DFT results

Within HSE06, Y on the Hf site complexed with a H interstitial in o-HfO₂ in Pca2₁, orthorhombic (charge +1, spin 1/2, about C1 symmetry, nucleus: O with 2 Hf at 2.10 to 2.15 Å, 1 O at 2.36 Å and 1 Y at 2.39 Å, with the most spin) (remark: the electron may be partly the host's own) is found to have an isotropic part of the ¹⁷O hyperfine tensor of -50.4 MHz, an A_dip(¹⁷O) (A∥ = A_iso + 2A_dip) of -99.5 MHz, a ¹⁷O quadrupole coupling constant of -10.9 MHz, an asymmetry parameter η of 0.13, a spin density integrated over the atom's Voronoi cell of 0.640 electrons and a Ns↑ − Ns↓ in the atom's PAW sphere of 0.011 electrons.
Within HSE06, F on the O site complexed with N on the O site in theta-Al₂O₃ (charge -1, spin 1/2, on the O site with 3 Al at a mean 1.83 Å and the O site with 4 Al at a mean 1.93 Å, about C1 symmetry, nucleus: O with 3 Al at 1.78 to 1.88 Å, 3.4 Å from the atom with the most spin) (remark: this charge is never the stable one) is found to have an isotropic part of the ¹⁷O hyperfine tensor of -95.7 MHz, an A_dip(¹⁷O) (A∥ = A_iso + 2A_dip) of -5.73 MHz, a ¹⁷O quadrupole coupling constant of 3.14 MHz, an asymmetry parameter η of 0.15, a spin density integrated over the atom's Voronoi cell of 0.062 electrons and a Ns↑ − Ns↓ in the atom's PAW sphere of 0.010 electrons.
Within r²SCAN on HSE06 geometries, W on the Hf site complexed with a missing Zr atom in ordered Hf₀.₅Zr₀.₅O₂ in Pc, monoclinic (polar orthorhombic phase, Hf and Zr in alternate (001) planes, charge -1, spin 1/2, about C1 symmetry, nucleus: O with 2 Hf at 2.16 to 2.29 Å, 2 Zr at 2.18 to 2.27 Å and 1 O at 2.22 Å, 2.22 Å from the atom with the most spin) (remark: this charge is never the stable one; in a test radical the isotropic part was over 25% off the all-electron value) is found to have an isotropic part of the ¹⁷O hyperfine tensor of -56.2 MHz and an A_dip(¹⁷O) (A∥ = A_iso + 2A_dip) of -29.7 MHz.
Within r²SCAN on HSE06 geometries, N on the O site complexed with a Li interstitial in α-quartz SiO₂ in P3₂21, trigonal (charge +1, spin 1/2, about C1 symmetry, nucleus: O with 2 Si at 1.59 to 1.62 Å, 2.75 Å from the atom with the most spin) (remark: in a test radical the isotropic part was over 25% off the all-electron value) is found to have an isotropic part of the ¹⁷O hyperfine tensor of -2.09 MHz and an A_dip(¹⁷O) (A∥ = A_iso + 2A_dip) of -6.09 MHz.
F on the O site complexed with F on the O site in alpha-quartz GeO₂ (charge -1, spin 1/2, about C1 symmetry, nucleus: O with 2 Ge at 1.72 to 1.82 Å, 1.82 Å from the atom with the most spin, the higher in isotropic coupling's size of 2 such) was studied in r²SCAN on HSE06 geometries (remark: this charge is never the stable one; in a test radical the isotropic part was over 25% off the all-electron value), where its isotropic part of the ¹⁷O hyperfine tensor equals -112 MHz and its A_dip(¹⁷O) (A∥ = A_iso + 2A_dip) equals -6.97 MHz.
Ti on Ga's site next to interstitial H in β-Ga2O3 in C2/m (charge +1, spin 1/2, on the Ga site with 6 O at a mean 2.00 Å, about C1 symmetry, nucleus: O with 2 Ga at 1.83 to 1.93 Å and 1 Ti at 1.99 Å, 1.99 Å from the atom with the most spin) was studied in HSE06, where its isotropic part of the ¹⁷O hyperfine tensor equals 5.24 MHz, its A_dip(¹⁷O) (A∥ = A_iso + 2A_dip) equals -2.49 MHz, its ¹⁷O quadrupole coupling constant equals -3.88 MHz, its asymmetry parameter η equals 0.85, its spin density integrated over the atom's Voronoi cell equals 0.020 electrons and its Ns↑ − Ns↓ in the atom's PAW sphere equals -0.001 electrons.
Within r²SCAN on HSE06 geometries, F on the O site complexed with Y on the Zr site in monoclinic ZrO₂ (charge +1, spin 1/2, on the O site with 3 Zr at a mean 2.09 Å, about C1 symmetry, nucleus: O with 3 Zr at 2.07 to 2.18 Å, 2.59 Å from the atom with the most spin) (remark: in a test radical the isotropic part was over 25% off the all-electron value) is found to have an isotropic part of the ¹⁷O hyperfine tensor of -26.2 MHz and an A_dip(¹⁷O) (A∥ = A_iso + 2A_dip) of -24.3 MHz.
Al on Y's site next to Zr on Y's site in cubic Y2O3 in Ia-3 (charge 0, spin 1/2, on the Y site with 6 O at a mean 2.28 Å and the Y site with 6 O at a mean 2.28 Å, about C1 symmetry, nucleus: O with 1 Al at 1.83 Å and 3 Y at 2.40 to 2.46 Å, 2.42 Å from the atom with the most spin) was studied in HSE06, where its isotropic part of the ¹⁷O hyperfine tensor equals -21.2 MHz, its A_dip(¹⁷O) (A∥ = A_iso + 2A_dip) equals -1.87 MHz, its ¹⁷O quadrupole coupling constant equals -2.32 MHz, its asymmetry parameter η equals 0.35, its spin density integrated over the atom's Voronoi cell equals 0.047 electrons and its Ns↑ − Ns↓ in the atom's PAW sphere equals 0.002 electrons.